Computed values

* Ta5VPd2 in P-4m2: r²SCAN E_f -0.15 eV atom⁻¹
* Hf3Co2Si4 in C2/m, no. 12: r²SCAN E_f -0.74 eV atom⁻¹